r2SCAN meta-GGA run on CSi3 [P3m1, no. 156], -0.5% biaxial strain in the (0001) plane finished: strain normal to the (0001) plane = 0.225 %
PBE+D3(BJ) run on Zn2NCl [P3m1, no. 156], +1% biaxial strain in the (0001) plane finished: strain normal to the (0001) plane = -0.492 %
GGA-PBE run on MnCoSn2O6 [R3], -1.5% biaxial strain in the (0001) plane (remark: not the ground state) finished: strain normal to the (0001) plane = 1.599 %
GGA-PBE run on ordered Sc0.5In0.5N [R-3m, no. 166], +1% biaxial strain in the (0001) plane finished: strain normal to the (0001) plane = -0.522 %
GGA-PBEsol run on hexagonal LaCl3, -2.4% biaxial strain in the (0001) plane finished: strain normal to the (0001) plane = 2.088 %
GGA-PBEsol run on GaAlNAs [P3m1, no. 156], +1.6% biaxial strain in the (0001) plane finished: strain normal to the (0001) plane = -0.899 %
r2SCAN meta-GGA run on Hf3ZrMoWN6 [R3, no. 146], -1.2% biaxial strain in the (0001) plane finished: strain normal to the (0001) plane = 0.659 %
GGA-PBE run on alpha-NiS [P63/mmc], +1.2% biaxial strain in the (0001) plane finished: strain normal to the (0001) plane = -1.052 %
GGA-PBE run on Ir3Ni3GeSi2 [P-6, no. 174], -2.25% biaxial strain in the (0001) plane finished: strain normal to the (0001) plane = 2.677 %
GGA-PBEsol run on YFe3 [R-3m, no. 166], +2% biaxial strain in the (0001) plane finished: strain normal to the (0001) plane = -1.359 %
GGA-PBEsol run on ordered Sc0.75Ga0.25N [R-3m, no. 166], -2.4% biaxial strain in the (0001) plane finished: strain normal to the (0001) plane = 1.146 %
GGA-PBEsol run on R-phase BiFeO3, +0.75% biaxial strain in the (0001) plane finished: strain normal to the (0001) plane = -0.635 %
GGA-PBE run on CdGeN2 [R3m, no. 160], +2% biaxial strain in the (0001) plane finished: strain normal to the (0001) plane = -1.142 %
GGA-PBE run on Ti3C2Si [P63/mmc, no. 194], -3% biaxial strain in the (0001) plane finished: strain normal to the (0001) plane = 1.709 %
PBE+D3(BJ) run on InGa3Se2S2 [P3m1, no. 156], -1.5% biaxial strain in the (0001) plane finished: strain normal to the (0001) plane = 0.841 %
DFT-LDA run on RuCoNiSi6 [P3m1], +1.5% biaxial strain in the (0001) plane (remark: doubtful) finished: strain normal to the (0001) plane = -1.040 %